Calculated properties

Calculations on CuIrO4 [#65] with r2SCAN+DMFT at 600 K yield a resistivity change with the assumed scattering rate scaled by 0.1 of 88 %.
Calculations on Fe13Si3 [Pm-3m] with r2SCAN+DMFT at 600 K with a fixed double counting yield a resistivity change with the assumed scattering rate scaled by 0.1 of 3 %, a thermoelectric power factor S²σ of the paramagnetic phase at 600 K from DMFT of 1.6 μW/(cm K²) and an electronic thermal conductivity at 600 K from DMFT of 9.5 W m⁻¹ K⁻¹.
With r2SCAN+DMFT at 600 K with a fixed double counting, we obtain for Heusler Co2MnGa [#225] (double counting: fixed, bands: r2scan, kelvin: 600) a resistivity change with the assumed scattering rate scaled by 0.1 of 12 %, a thermoelectric power factor S²σ of the paramagnetic phase at 600 K from DMFT of 0.1 μW/(cm K²) and a κ_el (DMFT, PM phase, T = 600 K) of 7.8 W m⁻¹ K⁻¹.
With r2SCAN+DMFT at 600 K with a fixed double counting, we obtain for Fe5Co6Al [#71] a resistivity change with the assumed scattering rate scaled by 0.1 of 5 %, a thermoelectric power factor S²σ of the paramagnetic phase at 600 K from DMFT of 0.5 μW/(cm K²) and a κ_el (DMFT, PM phase, T = 600 K) of 12.6 W m⁻¹ K⁻¹.
With r2SCAN+DMFT at 600 K with a fixed double counting, we obtain for Fe5Pd7 [#12] a resistivity change with the assumed scattering rate scaled by 0.1 of 4 %, a thermoelectric power factor S²σ of the paramagnetic phase at 600 K from DMFT of 0.1 μW/(cm K²) and a κ_el (DMFT, PM phase, T = 600 K) of 13.5 W m⁻¹ K⁻¹.
With r2SCAN+DMFT at 600 K with a fixed double counting, we obtain for HoFe2Ge2 [#139] a resistivity change with the assumed scattering rate scaled by 0.1 of 17 % and a κ_el (DMFT, PM phase, T = 600 K) of 8.4 W m⁻¹ K⁻¹.
Calculations on MnCo3Ge2 [#164] (j: 0.2, double counting: fixed, bands: r2scan, kelvin: 600) with r2SCAN+DMFT at 600 K with J = 0.2 eV and a fixed double counting yield a resistivity change with the assumed scattering rate scaled by 0.1 of 29 % and a κ_el (DMFT, PM phase, T = 600 K) of 13.6 W m⁻¹ K⁻¹.
Calculations on WMn3B4 [#6] with r2SCAN+DMFT at 600 K with a fixed double counting yield a resistivity change with the assumed scattering rate scaled by 0.1 of 10 %, a thermoelectric power factor S²σ of the paramagnetic phase at 600 K from DMFT of 0.3 μW/(cm K²) and a κ_el (DMFT, PM phase, T = 600 K) of 12.8 W m⁻¹ K⁻¹.
Calculations on ThHf2Co9 [#166] with r2SCAN+DMFT at 600 K with a fixed double counting yield a resistivity change with the assumed scattering rate scaled by 0.1 of 63 %.
With r2SCAN+DMFT at 600 K with a fixed double counting, we obtain for triclinic Mn4Al11 a resistivity change with the assumed scattering rate scaled by 0.1 of 7 % and a κ_el (DMFT, PM phase, T = 600 K) of 3.4 W m⁻¹ K⁻¹.
Calculations on Mn4RuAl5 [#83] with r2SCAN+DMFT at 600 K with a fixed double counting yield a resistivity change with the assumed scattering rate scaled by 0.1 of 5 %, a thermoelectric power factor S²σ of the paramagnetic phase at 600 K from DMFT of 0.1 μW/(cm K²) and a κ_el (DMFT, PM phase, T = 600 K) of 10.2 W m⁻¹ K⁻¹.
Calculations on Heusler Fe2TiGa with r2SCAN+DMFT at 600 K with a fixed double counting yield a resistivity change with the assumed scattering rate scaled by 0.1 of 72 %.